First-principles data

According to LC-ωPBE-D3(BJ)/SMD//B3LYP-D4, the reaction of HCl with MoO₂(OH)–OMoO₂OH (model compound for MoO₃) that cleaves the Mo–O linkage in aqueous solution (reactants plus 3 explicit H2O, preformed etchant complex conc. 1 M, incoming group attaches to the metal first) (remark: this method missed its lab check; the change with temperature is unreliable; the metal has fewer neighbors than in many solids, so may react far more easily than its film; the metal may hold too few waters; ωB97M-V's barriers on metals are below measured ones; forms with a further bridge, which can be much lower, were left out) has a log10 of the Eyring rate per bond in s⁻¹ (80 °C, 1 mol/L of preassociated etchant) of -0.5. According to PBE0-D3(BJ)/SMD//B3LYP-D4, the aqueous cleavage of the Si-H bond of Si(BH3⁻)(SiH3)(OH)-H (a cluster model of silicon with boron) by water (3 further explicit waters, in pure water, direct path with no adduct) (remark: this method missed its lab check; the change with temperature is unreliable) has a log10 of the Eyring rate per bond in s⁻¹ (80 °C, in pure water) of -8.6 and a log10 of the Eyring rate per bond in s⁻¹ (160 °C, in pure water) of -6.3. According to PBE0-D3(BJ)/SMD//B3LYP-D4, the reaction of aqueous OH⁻ with SiH(SiH₃)₂-Cl (a cluster model of Si after halogen etching) that breaks the Si-Cl bond (direct mechanism with no adduct intermediate, 3 additional explicit waters, etchant concentration 1 mol/L) (remark: this method missed its lab check; the change with temperature is unreliable; rough, as its top isn't a saddle) has a log10 of the Eyring rate per bond in s⁻¹ (80 °C, 1 mol/L of etchant) of 5.5. At the ωB97M-V/C-PCM//B3LYP-D4 level, the hydrolytic breaking of the Si-Si bond by aqueous acid (H₃O⁺) in silicon modeled as the cluster SiH(SiH₃)₂-SiH₃ (direct mechanism with no adduct intermediate, 3 additional explicit waters, etchant concentration 1 mol/L) (remark: this method missed its lab check; the change with temperature is unreliable; probably too high, as the hydronium must stay beside the bond) shows a log10 of the Eyring rate per bond in s⁻¹ (80 °C, 1 mol/L of etchant) of -18.4 and a log10 of the Eyring rate per bond in s⁻¹ (160 °C, 1 mol/L of etchant) of -14.5. At the ωB97M-V/C-PCM//B3LYP-D4 level, the aqueous oxidation of the Si-Si bond of SiH(SiH3)(OH)-SiH3 (a cluster model of silicon) by HO2⁻ (3 further explicit waters, etchant at 1 mol/L, multistep oxidation) (remark: this method missed its lab check; the change with temperature is unreliable) shows a log10 of the Eyring rate per bond in s⁻¹ (80 °C, 1 mol/L of etchant) of 8.7. According to ωB97M-V/C-PCM//B3LYP-D4, the aqueous cleavage of the In-O bond of In(OH)2(H2O)-OSn(OH)3 (a cluster model of an oxide of In, Ga, Zn or Sn, such as IGZO or ITO) by H3PO4 (3 further explicit waters, etchant at 1 mol/L, a path on which the metal first binds the new group) (remark: this method missed its lab check; the change with temperature is unreliable; the metal has fewer neighbors than in many solids, so may react far more easily than its film; the metal may hold too few waters; ωB97M-V's barriers on metals are below measured ones; forms with a further bridge, which can be much lower, were left out) has a log10 of the Eyring rate per bond in s⁻¹ (80 °C, 1 mol/L of etchant) of 6.9 and a log10 of the Eyring rate per bond in s⁻¹ (160 °C, 1 mol/L of etchant) of 8.0. According to r²SCAN-D4/SMD//B3LYP-D4, the aqueous cleavage of the Si-H bond of Si-H at a corner of a ten-atom cage cut from silicon and capped with H, as on a (111) face (a cluster model of silicon) by water (model with 3 extra explicit waters, reacting associatively in pure water) (remark: this method missed its lab check; the change with temperature is unreliable) has a log10 of the Eyring rate per bond in s⁻¹ (80 °C, in pure water) of -7.1 and a log10 of the Eyring rate per bond in s⁻¹ (160 °C, in pure water) of -5.0. At the DLPNO-CCSD(T)/CBS//B3LYP-D4 plus ωB97M-V/SMD solvation level, the oxidation of the Si-Si bond in the silicon cluster model SiH₂(SiH₃)-SiH₃ by Cl₂ in aqueous solution (concerted oxidation with 3 additional explicit waters, etchant concentration 1 mol L⁻¹) (remark: this method missed its lab check; the change with temperature is unreliable) shows a log10 of the Eyring rate per bond in s⁻¹ (80 °C, 1 mol/L of etchant) of -3.8. According to r²SCAN-D4/SMD//B3LYP-D4, the reaction of H₃O⁺(aq) with the GeO₂ model cluster GeCl(OH)₂-OGeH₃ that hydrolyzes the Ge–O bond (with 3 extra explicit water molecules and 1 M etchant, via an associative route) (remark: this method missed its lab check; the change with temperature is unreliable) has a log10 of the Eyring rate per bond in s⁻¹ (80 °C, 1 mol/L of etchant) of 4.1 and a log10 of the Eyring rate per bond in s⁻¹ (160 °C, 1 mol/L of etchant) of 3.7. According to ωB97M-V/C-PCM//B3LYP-D4, the aqueous oxidation of the Ge-Si bond of GeH2(OH)-SiH3 (a cluster model of SiGe) by H2O2 (3 further explicit waters, etchant at 1 mol/L, multistep oxidation) (remark: this method missed its lab check; the change with temperature is unreliable; ωB97M-V's barriers for Ge and SiGe are far above those from measured etch rates) has a log10 of the Eyring rate per bond in s⁻¹ (80 °C, 1 mol/L of etchant) of -1.7. According to r²SCAN-D4/SMD//B3LYP-D4, the aqueous cleavage of the Al-N bond of Al(OH)2(H2O)-NHAl(OH)2(H2O) (a cluster model of AlN) by two HF (3 further explicit waters, etchant at 1 mol/L, its parts already together, a path on which the metal first binds the new group) (remark: this method missed its lab check; the change with temperature is unreliable; rough, as its top isn't a saddle; the metal has fewer neighbors than in many solids, so may react far more easily than its film; the metal may hold too few waters; ωB97M-V's barriers on metals are below measured ones; forms with a further bridge, which can be much lower, were left out) has a log10 of the Eyring rate per bond in s⁻¹ (80 °C, 1 mol/L of preassociated etchant) of 5.0. At the r²SCAN-D4/SMD//B3LYP-D4 level, OH⁻ attack on a SiH₂(OH)-GeH₃ cluster representing SiGe with Si–Ge bond rupture in aqueous medium (with 3 extra explicit water molecules and 1 M etchant, via an associative route) (remark: this method missed its lab check; the change with temperature is unreliable; ωB97M-V's barriers for Ge and SiGe are far above those from measured etch rates) shows a log10 of the Eyring rate per bond in s⁻¹ (80 °C, 1 mol/L of etchant) of 4.0. According to ωB97M-V/C-PCM//B3LYP-D4, the aqueous reaction of water with the SiO₂ model cluster Si(OH)₃-OSi(OH)₃ that breaks the Si–O bond (model with 3 extra explicit waters, reacting associatively in pure water) (remark: this method missed its lab check; the change with temperature is unreliable) has a log10 of the Eyring rate per bond in s⁻¹ (80 °C, in pure water) of -1.3 and a log10 of the Eyring rate per bond in s⁻¹ (160 °C, in pure water) of -0.6. At the DLPNO-CCSD(T)/CBS//B3LYP-D4 plus ωB97M-V/SMD solvation level, the cleavage of the Si–H bond in SiH(SiH₃)₂-H (Si cluster model) by aqueous HF₂⁻ (with 3 extra explicit water molecules and 1 M etchant, via an associative route) (remark: this method missed its lab check; the change with temperature is unreliable) shows a log10 of the Eyring rate per bond in s⁻¹ (80 °C, 1 mol/L of etchant) of -1.4. At the LC-ωPBE-D3(BJ)/SMD//B3LYP-D4 level, the Ge(OH)₃-SiH₃ + CH3C(O)OOH reaction in water (Ge-Si bond oxidation, cluster model of SiGe) (3 additional explicit water molecules, 1 M etchant, stepwise oxidation) (remark: this method missed its lab check; the change with temperature is unreliable; ωB97M-V's barriers for Ge and SiGe are far above those from measured etch rates) shows a log10 of the Eyring rate per bond in s⁻¹ (80 °C, 1 mol/L of etchant) of -1.3. At the r²SCAN-D4/SMD//B3LYP-D4 level, the aqueous cleavage of the Si-N bond of Si(NH2)2(OH)-NHSiH3 (a cluster model of silicon nitride) by H2O2 (keeping its O-O bond) (with 3 extra explicit water molecules and 1 M etchant, via an associative route) (remark: this method missed its lab check; the change with temperature is unreliable; ωB97M-V's Si-N barriers are far below those from measured etch rates) shows a log10 of the Eyring rate per bond in s⁻¹ (80 °C, 1 mol/L of etchant) of 3.5. At the ωB97M-V/C-PCM//B3LYP-D4 level, OH⁻ attack on a GeH₂(OH)-TeGeH₃ cluster representing GeTe with Ge–Te bond rupture in aqueous medium (direct mechanism with no adduct intermediate, 3 additional explicit waters, etchant concentration 1 mol/L) (remark: this method missed its lab check; the change with temperature is unreliable) shows a log10 of the Eyring rate per bond in s⁻¹ (80 °C, 1 mol/L of etchant) of 6.1. According to ωB97M-V/C-PCM//B3LYP-D4, the aqueous cleavage of the Ge-O bond of GeF3-OSiH3 (a cluster model of SiGe's oxide) by HF with H3O⁺ (3 further explicit waters, etchant at 1 mol/L, its parts already together, associative path) (remark: this method missed its lab check; the change with temperature is unreliable; rough, as its top isn't a saddle) has a log10 of the Eyring rate per bond in s⁻¹ (80 °C, 1 mol/L of preassociated etchant) of 3.3. According to r²SCAN-D4/SMD//B3LYP-D4, the splitting of the Si–O linkage of Si(NH₂)(OH)₂-OSiH₃ (a molecular model of silicon oxynitride) by HF acting with the H₃O⁺ cation in aqueous media (with 3 extra water molecules treated explicitly, 1 mol L⁻¹ preassembled etchant, via an associative pathway) (remark: this method missed its lab check; the change with temperature is unreliable; probably overstates the barrier, as another protonated group would leave first) has a log10 of the Eyring rate per bond in s⁻¹ (80 °C, 1 mol/L of preassociated etchant) of 5.6. According to LC-ωPBE-D3(BJ)/SMD//B3LYP-D4, the aqueous-phase scission of the Si-C linkage by HF in the Si(CH₃)₃-CH₃ cluster representing a low-κ SiCOH dielectric (direct mechanism with no adduct intermediate, 3 additional explicit waters, etchant concentration 1 mol/L) (remark: this method missed its lab check; the change with temperature is unreliable) has a log10 of the Eyring rate per bond in s⁻¹ (80 °C, 1 mol/L of etchant) of -12.1. According to ωB97M-V/C-PCM//B3LYP-D4, the reaction in which HO₂⁻ in water oxidizes the silicon–silicon bond of the Si model cluster SiH(OH)₂-SiH₃ (3 additional explicit water molecules, 1 M etchant, stepwise oxidation) (remark: this method missed its lab check; the change with temperature is unreliable) has a log10 of the Eyring rate per bond in s⁻¹ (80 °C, 1 mol/L of etchant) of 8.9. According to LC-ωPBE-D3(BJ)/SMD//B3LYP-D4, the aqueous cleavage of the Si-Si bond of Si(SiH3)(SnH3)(OH)-SiH3 (a cluster model of SiGeSn) by HF2⁻ (3 further explicit waters, etchant at 1 mol/L, associative path) (remark: this method missed its lab check; the change with temperature is unreliable; B3LYP-D4 and ωB97M-V disagree, so the saddle may be misplaced) has a log10 of the Eyring rate per bond in s⁻¹ (80 °C, 1 mol/L of etchant) of -4.1. At the LC-ωPBE-D3(BJ)/SMD//B3LYP-D4 level, Si-N bond breaking by H2O (aqueous, Si3N4 cluster model Si(NH₂)₂(OH)-NH₂) (model with 3 extra explicit waters, reacting associatively in pure water) (remark: this method missed its lab check; the change with temperature is unreliable; ωB97M-V's Si-N barriers are far below those from measured etch rates) shows a log10 of the Eyring rate per bond in s⁻¹ (80 °C, in pure water) of 3.8 and a log10 of the Eyring rate per bond in s⁻¹ (160 °C, in pure water) of 3.8. According to r²SCAN-D4/SMD//B3LYP-D4, the reaction of HF with Ge(OH)₃–SiH₃ (model compound for SiGe) that cleaves the Ge–Si linkage in aqueous solution (with 3 extra explicit water molecules and 1 M etchant, via an associative route) (remark: this method missed its lab check; the change with temperature is unreliable; ωB97M-V's barriers for Ge and SiGe are far above those from measured etch rates) has a log10 of the Eyring rate per bond in s⁻¹ (80 °C, 1 mol/L of etchant) of -12.0. According to PBE0-D3(BJ)/SMD//B3LYP-D4, the oxidation of the Si-Si bond in the silicon cluster model SiH₂(OH)-SiH(SiH₃)₂ by H₂O₂ in aqueous solution (3 additional explicit water molecules, 1 M etchant, stepwise oxidation) (remark: this method missed its lab check; the change with temperature is unreliable) has a log10 of the Eyring rate per bond in s⁻¹ (80 °C, 1 mol/L of etchant) of 0.2. At the r²SCAN-D4/SMD//B3LYP-D4 level, aqueous-phase In–O bond scission by HF₂⁻ in the indium silicate model cluster [In(OH)₃-OSi(OH)₃]⁻ (pathway with the entering group first bound to the metal, at 1 M etchant with 3 more explicit waters) (remark: this method missed its lab check; the change with temperature is unreliable; continuum solvation is poor at so high a charge; the metal has fewer neighbors than in many solids, so may react far more easily than its film; the metal may hold too few waters; ωB97M-V's barriers on metals are below measured ones; forms with a further bridge, which can be much lower, were left out) shows a log10 of the Eyring rate per bond in s⁻¹ (80 °C, 1 mol/L of etchant) of 9.3. According to PBE0-D3(BJ)/SMD//B3LYP-D4, the aqueous cleavage of the Ga-P bond of GaCl2(H2O)-PH2 (a cluster model of GaP) by HBr (3 further explicit waters, etchant at 1 mol/L, its parts already together, a path on which the metal first binds the new group) (remark: this method missed its lab check; the change with temperature is unreliable; the metal has fewer neighbors than in many solids, so may react far more easily than its film; the metal may hold too few waters; ωB97M-V's barriers on metals are below measured ones) has a log10 of the Eyring rate per bond in s⁻¹ (80 °C, 1 mol/L of preassociated etchant) of 7.5. According to r²SCAN-D4/SMD//B3LYP-D4, the aqueous cleavage of the Si-N bond of Si(NH2)2F-NHSiH3 (a cluster model of silicon nitride) by NH3 (3 further explicit waters, etchant at 1 mol/L, associative path) (remark: this method missed its lab check; the change with temperature is unreliable; probably overstates the barrier, as another protonated group would leave first; ωB97M-V's Si-N barriers are far below those from measured etch rates) has a log10 of the Eyring rate per bond in s⁻¹ (80 °C, 1 mol/L of etchant) of -0.9. According to PBE0-D3(BJ)/SMD//B3LYP-D4, the aqueous cleavage of the Si-O bond of Si(CH3)2(OH)-OSiH3 (a cluster model of a low-k organosilicate) by F⁻ (3 further explicit waters, etchant at 1 mol/L, associative path) (remark: this method missed its lab check; the change with temperature is unreliable) has a log10 of the Eyring rate per bond in s⁻¹ (80 °C, 1 mol/L of etchant) of -1.0. At the ωB97M-V/C-PCM//B3LYP-D4 level, aqueous-phase scission of the silicon–oxygen bond in Si(OH)F₂-OSiH₃ (a molecular model for SiO₂) by the F⁻ ion (with 3 extra explicit water molecules and 1 M etchant, via an associative route) (remark: this method missed its lab check; the change with temperature is unreliable) shows a log10 of the Eyring rate per bond in s⁻¹ (80 °C, 1 mol/L of etchant) of 2.2. At the LC-ωPBE-D3(BJ)/SMD//B3LYP-D4 level, the Si–Cl bond-breaking reaction between the F⁻ anion and Si(OH)₃-Cl with water as solvent (with 3 extra explicit water molecules and 1 M etchant, via an associative route) (remark: this method missed its lab check; the change with temperature is unreliable) shows a log10 of the Eyring rate per bond in s⁻¹ (80 °C, 1 mol/L of etchant) of 6.0. According to LC-ωPBE-D3(BJ)/SMD//B3LYP-D4, the reaction of H₃O⁺(aq) with the GaAs model cluster Ga(OH)₂(H₂O)-AsH₂ that hydrolyzes the Ga–As bond (no further explicit waters, etchant at 1 mol/L, hydrolysis) (remark: this method missed its lab check; the change with temperature is unreliable; the metal has fewer neighbors than in many solids, so may react far more easily than its film; the metal may hold too few waters; with so few waters the separated reactants lie too high, so the etchant seems too reactive; ωB97M-V's barriers on metals are below measured ones) has a log10 of the Eyring rate per bond in s⁻¹ (80 °C, 1 mol/L of etchant) of 3.6 and a log10 of the Eyring rate per bond in s⁻¹ (160 °C, 1 mol/L of etchant) of 5.5.